WSiC<sub>2</sub> (R3m) ([1-100] axis strained uniaxially by +1.6%) was studied in DFT (PBEsol), where its DOS near E<sub>F</sub> (about ±0.2 eV) equals 0.408 states/eV per atom, its average v<sub>F</sub> equals 3.423 10⁵ m/s, its strain energy E<sub>s</sub> equals 3.042 meV per atom and its σ<sub>uniaxial</sub> (tensile > 0) equals 5.401 GPa.

Within TM, FeNiAs (P-62m) (spins up-up-down) is found to have a DOS near E<sub>F</sub> (about ±0.2 eV) of 0.668 states/eV per atom, a degree of spin polarisation around E<sub>F</sub> of -0.82 % and a largest on-site spin moment of 2.203 Bohr magnetons.

CdPd<sub>5</sub>AlGa (I4mm) was studied in hybrid DFT (HSE06), where its DOS near E<sub>F</sub> (about ±0.2 eV) equals 0.280 states/eV per atom.

Within DFT (PBEsol), TaTiW<sub>4</sub> (C2/m) ([010] axis strained uniaxially by -1.6%) is found to have a DOS near E<sub>F</sub> (about ±0.2 eV) of 0.638 states/eV per atom, a strain energy E<sub>s</sub> of 4.591 meV per atom and a σ<sub>uniaxial</sub> (tensile > 0) of -5.748 GPa.

Within DFT (PBEsol), ε-Cu<sub>3</sub>Sn (Pmmn) (under +3.6% shear between [100] and [010]) is found to have a DOS near E<sub>F</sub> (about ±0.2 eV) of 0.265 states/eV per atom, a strain energy E<sub>s</sub> of 3.646 meV per atom and a σ<sub>shear</sub> of 2.259 GPa.

zincblende VS was studied in DFT (PBEsol), where its DOS near E<sub>F</sub> (about ±0.2 eV) equals 0.682 states/eV per atom, its average v<sub>F</sub> equals 3.334 10⁵ m/s, its degree of spin polarisation around E<sub>F</sub> equals 22.52 %, its largest on-site spin moment equals 1.865 Bohr magnetons and its total energy with respect to the Pnma structure equals 455.1 meV per atom.

Hg<sub>8</sub>Ge (I4/mmm) (using the Au<sub>8</sub>Ge cell parameters) was studied in r2SCAN+rVV10+SOC (remark: doubtful), where its DOS near E<sub>F</sub> (about ±0.2 eV) equals 0.250 states/eV per atom.

Tl2Pd3Se4 (Fmmm) (on the lattice of Tl2Ni3Se4) was studied in DFT (LDA), where its DOS near E<sub>F</sub> (about ±0.2 eV) equals 0.220 states/eV per atom.

LaCo<sub>2</sub>B<sub>2</sub> (I4/mmm) ([001] axis strained uniaxially by +3%) was studied in DFT (r2SCAN), where its DOS near E<sub>F</sub> (about ±0.2 eV) equals 0.444 states/eV per atom, its strain energy E<sub>s</sub> equals 5.822 meV per atom and its σ<sub>uniaxial</sub> (tensile > 0) equals 4.620 GPa.

Within DFT (LDA), ZrScC<sub>4</sub> (P6/mmm) is found to have a DOS near E<sub>F</sub> (about ±0.2 eV) of 0.274 states/eV per atom.

HfPt<sub>2</sub>Se<sub>5</sub>Te (P3m1) (-0.75% equibiaxial strain in (0001)) was studied in rev-vdW-DF2, where its DOS near E<sub>F</sub> (about ±0.2 eV) equals 0.134 states/eV per atom.

Sc<sub>5</sub>AsBi<sub>4</sub> (Immm) was studied in BEEF-vdW, where its DOS near E<sub>F</sub> (about ±0.2 eV) equals 0.215 states/eV per atom.